Calculated properties

[DFT-r2SCAN] TiSi₂ (titanium silicide) (Cmcm, No. 63), cleavage on the (100) plane, C49, lattice axes ordered a < c < b, cleavage plane through a shared atomic layer, 1 Ti and 1 Si per cell exposed on one side versus 1 Ti and 3 Si on the other (remark: r2SCAN probably overstates the clean faces' magnetism; this cut was chosen for its relaxed work, and a flat one may break fewer bonds): cohesive stress at a rigid separation of 1.4 Å = 15.5 GPa, cohesive stress at a rigid separation of 1.9 Å = 8.04 GPa, cohesive stress at a rigid separation of 2.6 Å = 3.57 GPa, cohesive stress at a rigid separation of 3.6 Å = 1.52 GPa
[HSE06 ΔSCF] pseudomorphic Al0.25Ga0.75N on GaN(0001), N atom (bonded to 4 Ga at 1.86 to 2.01 Å; 3.2 Å from the defect's centre; 6.1 Å into the GaN from the interface at the N face (000-1) of GaN) at an N vacancy (charge +3; 6.2 Å into the GaN from the interface at the N face (000-1) of GaN) in a stack (remark: atoms' shifts narrowly missed their lab check; one small model of the interface; the alloy is an ordered stand-in): N 1s CLS vs. the mean BE in the defect-free GaN interior = 1.29 eV
[r2SCAN on r2SCAN+rVV10 geometries] substrate-free ultrathin film of anatase-type TiO₂ (parent space group I41/amd, (101) orientation, 4 cation layers), 2×1 cell (39 Å²), 1 O on each side, each exchanged for 2 Cl (remark: not checked against measurements; these methods wrongly put other TiO2 phases below rutile): energy of formation from bulk rutile (P42/mnm), free HCl and free H₂O at 0 K = 53.8 meV per cation, bulk transformation energy from rutile (P42/mnm) to the polymorph from which the slab was cut = -42.5 meV per cation
[B3LYP-D4/C-PCM with 12 explicit outer waters] aqueous [GaF₃(OH)(H₂O)₂]⁻ ion, octahedral, S = 0: number of solute–outer water hydrogen bonds with the solute as donor = 4, count of accepted hydrogen bonds from outer-sphere water = 8
[PW6B95-D3(BJ)//ωB97X-D3(BJ)] product complex of the gas-phase ligand exchange MoOF4 + Al(N(CH3)2)3 → MoO(N(CH3)2)F3 + Al(N(CH3)2)2F, multiplicity = 1 (remark: not checked against measurements): H(298 K) − ΣH(free reactants, 298 K) = -217.2 kJ mol⁻¹
[r2SCAN+rVV10//rev-vdW-DF2] Si2Cl6 adsorbed on Si-terminated tetragonal MoSi2(112) precovered with 2.4 (CH3)3CN per nm², 1.65 nm² cell (remark: the same calculation in rev-vdW-DF2 missed its lab check on clean surfaces): ΔE_ads (negative for stable adsorption) = -0.53 eV
[HSE06 on r2SCAN+rVV10 geometries] monoclinic (P21/c) HfO2 with Eu on 12.5% of the cation sites and compensating vacancies on 3.12% of the O sites, stress-free, one quasi-random Hf28Eu4O62 cell (remark: not checked against measurements; 4f levels left out): highest occupied level relative to that of the polar Pca2_1 phase, aligned at the anions = -0.01 eV, E_CBM − E_CBM(polar Pca21 phase), aligned at the anions = -0.05 eV
[r2SCAN with HSE06 band edges] rhombohedral LaAlO3 (R-3c), Mn on Al's site, in the growth that favours it most, with chemical potentials relative to the elements of 0 eV for Mn and -2.87 eV for Al (remark: not checked against measurements): charge-state +1 formation energy (E_F at the VB maximum) = -2.55 eV, charge-state 0 formation energy (E_F at the VB maximum) = 0.57 eV, charge-state -1 formation energy (E_F at the VB maximum) = 4.38 eV, defect formation energy with E_F halfway between the VBM and CBM = 0.11 eV
[DFT-r2SCAN] TaP (tantalum phosphide) (I4₁md, No. 109), free-standing 1.57 nm diameter [110] nanowire, modeled as a periodic Ta₂₉P₂₉ cell of 58 atoms (remark: partly reconstructed from the ideal cut; magnetic here, unlike the bulk, perhaps spuriously; another spin state competes): maximum atomic magnetic moment = 0.57 μB, lowest site magnetic moment (largest moment taken as positive) = -0.02 μB, signed sum of atomic magnetic moments in the 58-atom cell = 2.09 μB
[ωB97M-V/SMD//B3LYP-D4] OH⁻-mediated Ge–Si bond breaking with N(CH₃)₄⁺ participation in the SiGe model compound GeH₂(OH)-SiH₃ in water, explicit solvation by 3 extra waters, 1 molar etchant in preassociated form, associative channel (remark: this method missed its lab check): G_rel of the reactant complex (RC) at 25 °C, with the infinitely separated reactants set to zero = 6.5 kJ mol⁻¹, free energy of TS1 (Ge–O formation with H transfer) relative to the isolated reactants at 25 °C = 31.7 kJ mol⁻¹, Gibbs free energy of the first intermediate (adduct) relative to the separated reactants at 25 °C = 26.7 kJ mol⁻¹, free energy of the second transition state (Ge–Si bond breaking) relative to the isolated reactants at 25 °C = 82.8 kJ mol⁻¹, relative free energy of the bond-cleaved second intermediate bearing a new group on its center (25 °C, sum of isolated reactants set to zero) = 63.0 kJ mol⁻¹, relative Gibbs energy of the third transition state (hydrogen transfer, 25 °C, separated reactants = 0) = 79.5 kJ mol⁻¹
[ωB97M-V/SMD//B3LYP-D4] the aqueous oxidation of the Ge-H bond of Ge(SiH3)2(OH)-H (a cluster model of SiGe) by HO2⁻, 3 further explicit waters, etchant at 1 mol/L, one-step oxidation (remark: this method missed its lab check; probably too high, as this functional overestimates saddles with a long O-O bond): transition-state Gibbs free energy relative to separated reactants, Ge-O and H-O formation, Ge-H and O-O cleavage and H transfer at 25 °C = 112.9 kJ mol⁻¹
[DFT-PBEsol] CaTiO₃ in the perovskite structure with 1 Na and 1 Nb substituting for Ca and Ti, respectively, per 8 f.u., one special quasirandom structure, stress-free, space group P1, pseudo-cubic axes ordered a ≤ b ≤ c (remark: the same calculation in PBEsol on the r2SCAN+rVV10 structure missed its lab check): electronic contribution to the permittivity along a = 6.12, ε^∞_bb = 6.08, clamped-ion dielectric constant in the c direction = 5.99
[DD-PBE0 on HSE06 geometries] m-O₂Zr, gallium–titanium complex (Ga_{Zr}–Ti_{Zr}), charge 0, spin 1/2, about C1 symmetry, nucleus: O with 3 Zr at 2.05 to 2.15 Å, 2.66 Å from the atom with the most spin (remark: a lower, rearranged state exists): ¹⁷O isotropic hyperfine coupling constant = -3.43 MHz, electron–nuclear dipolar coupling constant T for ¹⁷O (A∥ = A_iso + 2T) = -4.35 MHz, e²qQ/h for ¹⁷O = -0.86 MHz, N↑ − N↓ in the atom's Voronoi cell = 0.023 electrons
[binary-encounter-Bethe (BEB) theory on G0W0 levels//ωB97X-D3(BJ)] gaseous Hnacnac, name: N,N'-dimethyl-2,4-pentanediimine (enamine) (remark: not checked against measurements): peak position of the electron-impact ionization cross section = 72 eV
[DFT-HSE06] A-type La₂O₃, substitutional calcium impurity at the lanthanum site (remark: this charge state isn't settled): shortest Ca–O bond length, q = +2 = 2.33 Å, off-center distance of the Ca dopant, charge state +2 = 0.44 Å
[DFT-r2SCAN] amorphous oxide with a metal composition of In:Ga:Zn = 2:3:1, O atom (bonded to 2 In and 1 Ga; 2.94 Å from the defect) at an O vacancy holding two H (charge 0; as two H on metals; the missing O was bonded to 2 In and 2 Ga; nearest metals Ga at 2.2 Å, In at 2.3 Å, In at 2.4 Å, Ga at 2.5 Å and In at 3.4 Å) (remark: such values missed their lab check; a learned potential made the glass): ¹⁷O C_Q = 5.55 MHz, EFG tensor asymmetry = 0.69
[LAK on r2SCAN geometries] amorphous oxide with a metal composition of In:Ga:Zn = 2:1:2, O atom (neighbours Ga at 1.81 Å (which has 4 O), Zn at 2.01 Å (3 O), In at 2.43 Å (6 O), In at 2.51 Å (6 O); 3.15 Å from the defect) at an O vacancy (charge 0; the missing O was bonded to 3 In and 1 Zn; nearest metals In at 1.7 Å, Zn at 1.8 Å, In at 2.1 Å, In at 2.6 Å and Zn at 3.5 Å) (remark: such values missed their lab check; a learned potential made the glass): ¹⁷O C_Q = -2.77 MHz, EFG tensor asymmetry = 0.70
[RPBE] near-interface O vacancy in interface model 3 of SiO₂ on Si(001), 0.9 Å into the Si from interface 1, total charge 0, reaction: Si-Si + H2O → Si-OH + H-Si (remark: one path at one site in one model; the bonds that change differ from those named; not checked against measurements): reverse activation energy = 1.25 eV
[DD-r2SCAN] alpha-quartz O₂Si (P3₂21, No. 154), boron–tin complex (B_{Si}–Sn_{Si}), ground-state configuration in each charge state (remark: not checked against measurements): Ω_rel for q = -1 with E_F at the valence-band maximum = -1.2 Å^3, defect relaxation volume in charge state -1 at E_F = E_CBM = -21.9 Å^3, slope of defect formation energy vs. (001) biaxial tensile strain, charge state -1, Fermi level at VBM = -10 meV/%, lowest slope of formation energy vs. tensile strain among defect orientations, uniaxial stress along [100], charge -1, Fermi level at the valence band maximum = -34 meV/%, maximum strain derivative of the defect formation energy over orientations, uniaxial tension along [100], charge state -1, Fermi level at the VBM = 42 meV/%
[RPBE//rev-vdW-DF2] reaction Cu(P(CH3)3)Cp(g) + 15/2 N2O(g) → Cu(s) + P(CH3)3(g) + 5 CO(g) + 15/2 N2(g) + 5/2 H2O(g) (remark: this method missed its lab check, putting depositions too far uphill): reaction energy from total electronic energies = -13.94 eV, reaction Gibbs energy at 200 °C with all gaseous species at partial pressures of 1 bar = -20.17 eV, reaction Gibbs energy at 300 °C with all gaseous species at partial pressures of 1 bar = -21.33 eV, reaction Gibbs energy at 400 °C with all gaseous species at partial pressures of 1 bar = -22.50 eV
[r2SCAN+rVV10] freestanding Hf₀.₅Zr₀.₅O₂ membrane with (001) faces and 6 cation layers, derived from the tetragonal P42/nmc polymorph, Miller indices referred to a 3.6 × 3.6 × 5.2 Å cell, alternating Hf and Zr planes, 2 O each replaced by 2 F per surface per 26 Å² cell (remark: not checked against measurements; it may have no barrier to the lower form; only metastable): surface stress σ_s parallel to the 5.06 Å side of the cell (+ tensile, − compressive) = -0.70 N/m, surface stress component perpendicular to the 5.06 Å axis (positive in tension) = -5.91 N/m, shear surface stress abs(f_12) (axis 1 along the 5.06 Å lattice vector) = 0.35 N/m
[HSE06 ΔSCF on r2SCAN+rVV10 geometries] amorphous HfO₂ surface with F at an areal density of 6.7 atoms/nm², surface Hf atom (bonded to 5 O and F, and to N of the adsorbate; 3.3 Å below the adsorbate-free surface's top heavy atom) beside intact adsorbed HfCp(NMe2)3, adsorbed at a surface density of 0.84 × 10¹⁴ per cm² (remark: its lab check passed, but had no case like this; one small patch, and a learned potential made the glass; the surface is metastable, as it has a lower form; its calibration, in a metal, may not carry over; less sure for a transition metal in a compound): E_B(Hf 4f7/2) (adsorbate-free surface E_vac = 0, calibrated to one experimental line) = 22.27 eV
[DFT-PBEsol] individual F atom on the (100) surface of Al (remark: not checked against measurements): ΔE_ads from the free atom (negative = exothermic) = -5.529 eV
[DFT-HSE06] 4H-SiC (P63mc), S on C's site, 4H polytype, charge +1, spin 1/2, on the hexagonal site of C, about Cs symmetry, nucleus: C with 4 Si at 1.88 to 1.90 Å, 4.46 Å from the atom with the most spin, mean of 3 alike: isotropic ¹³C hyperfine coupling constant = 23.7 MHz, dipolar ¹³C hyperfine coupling constant T (A∥ = a_iso + 2T) = 0.93 MHz, N↑ − N↓ in the atom's Voronoi cell = 0.012 electrons, s-orbital spin population in the atom's PAW sphere = 0.003 electrons, net p-electron spin within the atom's projector augmented-wave sphere = 0.005 electrons
[harmonic transition-state theory on RPBE//rev-vdW-DF2] reaction Rh(MeCp)(chd)* → Rh(cyclo[CH2CHCHCHCHCH])(MeCp)* + H* on Rh(111) precovered with 7.6 O per nm², 1.57 nm² cell, chd: 1,3-cyclohexadiene (remark: includes a transfer of charge that depends on the cell, and is probably overstated; the layer has a lower arrangement that the search missed; the layer rearranges into a higher form than its reference, and a lower one may exist; the search may have missed a lower arrangement of the layer; may be too fast, as any rise to the separated fragments isn't counted): lg(k_fwd/s⁻¹) at 200 °C = 4.4, lg(k_fwd/s⁻¹) at 300 °C = 5.8, lg(k_fwd/s⁻¹) at 400 °C = 6.8
[optB88-vdW on rev-vdW-DF2 geometries] pristine Ir(111), ordered monolayer of the amine C6H7N (R-NH2 → RNH2*, R = phenyl), 4.49 × 10¹⁴ molecules/cm², 2 per cell (remark: not checked against measurements; a thicker slab probably binds a little more strongly; not every molecule is bonded to the surface): per-molecule reaction energy ΔE_r (from the uncoated surface and gaseous reactant, ΔE_r < 0 favorable) = -1.29 eV
[r2SCAN ΔSCF on r2SCAN+rVV10 geometries] clean (101̄0) surface of AlN, Cl atom (in Cl2HSi; bonded to Si) of reacted SiHCl3 (split into Cl2HSi (on Al and N) and Cl (on Al)), adsorbed at a surface density of 1.08 × 10¹⁴ per cm² (remark: its lab check passed, but had no case like this; other products may be lower): E_B(Cl 2p3/2) (adsorbate-free surface E_vac = 0, calibrated to one experimental line) = 204.82 eV
[RPBE on r2SCAN geometries] Ni-Al compound Ni₂Al₃ (P3̄m1, No. 164), substitutional titanium impurity at the nickel site, chemical-potential range limited by precipitation of the pure elements or by vacancies forming spontaneously, without other compounds as competing phases (remark: not checked against measurements): solution energy of Ti under Ni-rich conditions, relative to bulk Ti = 2.75 eV, solution energy of Ti under Al-rich conditions, relative to bulk Ti = 1.27 eV
[harmonic transition-state theory on optB88-vdW//rev-vdW-DF2] reaction Ni(CH2CHCH2)(Cp)* → Ni(cyclo[CCHCHCHCH])(CH2CHCH2)* + H* on Al/Ni-terminated NiAl(110) precovered with 3.0 (Cp) per nm², 1.64 nm² of surface per periodic cell (remark: the same calculation in rev-vdW-DF2 missed its lab check on clean surfaces' barriers; may be too fast, as any rise to the separated fragments isn't counted): lg(k_fwd/s⁻¹) at 200 °C = -5.2, lg(k_fwd/s⁻¹) at 300 °C = -2.2, lg(k_fwd/s⁻¹) at 400 °C = 0.0, log10 of the unblocked reaction probability per gas-surface encounter at 300 °C (no blocking by the layer) = -13.6
[DFT-r2SCAN] indium zinc oxide (amorphous, 1 In per 5 Zn), In atom (bonded to 5 O; 3.95 Å from the defect) at an O vacancy (charge 0; the missing O was bonded to 1 In and 3 Zn; nearest metals Zn at 1.5 Å, Zn at 2.0 Å, Zn at 2.4 Å, In at 2.5 Å and Zn at 3.1 Å) (remark: not checked against measurements; a learned potential made the glass; with the core hole its sign may differ): In 1s binding energy shift in the initial-state approximation, relative to the In mean in the pristine film = 0.55 eV, initial-state ΔBE(In 1s) vs. the same atom without the defect = 0.04 eV
[HSE06 ΔSCF on r2SCAN geometries] indium gallium oxide (amorphous, 1 In per 2 Ga), Ga atom (neighbours O at 1.83, 1.84 and 1.87 Å; H at 1.62 Å; nearest metal Ga at 3.00 Å; 1.44 Å from the defect) at an O vacancy holding one H (charge -1; as H on metal; the missing O was bonded to 1 In and 3 Ga; nearest metals Ga at 1.4 Å, Ga at 2.0 Å, Ga at 2.3 Å, In at 3.1 Å and Ga at 3.3 Å) (remark: not checked against measurements; a learned potential made the glass; metals trap two of the electrons, and in HSE06 such forms are almost never as stable as charge +1; without the cell's charged background, about 0.2 eV higher per unit of positive charge): Ga 2p chemical shift in binding energy, referenced to the average of all Ga sites in the defect-free film = 0.07 eV
[DD-RSH-CAM] cubic CeO₂, gold in an interstitial position (remark: a lower state may be missing; spin-orbit coupling matters here, and is left out; less sure for a partly filled d or f shell; r2SCAN misplaces the host's 4f levels; an unsure finite-size correction; this method missed its lab check): (5+/3+) defect level above the top of the valence band = 0.87 eV, (5+/3+) defect level below the bottom of the conduction band = 4.26 eV